According to DD-PBE0 on HSE06 geometries, La replacing Hf in m-HfO2 (charge +2, spin 3/2, about C1 symmetry, nucleus: O with 3 Hf at 2.09 to 2.24 Å and 1 O at 2.31 Å, 5.25 Å from the atom with the most spin) (remark: a lower, rearranged state exists) has an isotropic ¹⁷O hyperfine coupling a of -16.9 MHz, an axial ¹⁷O hyperfine coupling b (A∥ = a + 2b) of -22.0 MHz, a quadrupole coupling eQVzz/h of ¹⁷O of -6.73 MHz and a net spin on the atom (in its Voronoi cell) of 0.413 electrons.
According to HSE06, Ga replacing Hf in ordered Hf0.5Zr0.5O2 (Pc) (polar orthorhombic phase, Hf and Zr in alternate (001) planes, charge -2, spin 1/2, about C1 symmetry, nucleus: O with 1 Ga at 1.99 Å and 2 Zr at 2.01 to 2.13 Å, 1.99 Å from the atom with the most spin) (remark: this charge is never the stable one) has an isotropic ¹⁷O hyperfine coupling a of -37.0 MHz, an axial ¹⁷O hyperfine coupling b (A∥ = a + 2b) of -4.78 MHz, a quadrupole coupling eQVzz/h of ¹⁷O of -2.51 MHz, a field-gradient asymmetry η of 0.74, a net spin on the atom (in its Voronoi cell) of 0.034 electrons and a net s spin on the atom (in its PAW sphere) of 0.004 electrons.
According to r2SCAN on HSE06 geometries, C on O's site next to C on O's site in α-quartz SiO2 (P3221) (charge -1, spin 1/2, about C1 symmetry, nucleus: O with 2 Si at 1.60 to 1.65 Å, 2.86 Å from the atom with the most spin) (remark: in a test radical the isotropic part was over 25% off the all-electron value) has an isotropic ¹⁷O hyperfine coupling a of -12.8 MHz and an axial ¹⁷O hyperfine coupling b (A∥ = a + 2b) of -4.00 MHz.
At the r2SCAN on HSE06 geometries level, C replacing O in corundum (Al2O3) (charge +1, spin 1/2, about C1 symmetry, nucleus: O with 4 Al at 1.84 to 2.17 Å, 2.51 Å from the atom with the most spin) (remark: this charge is never the stable one; in a test radical the isotropic part was over 25% off the all-electron value) shows an isotropic ¹⁷O hyperfine coupling a of -33.7 MHz and an axial ¹⁷O hyperfine coupling b (A∥ = a + 2b) of -10.0 MHz.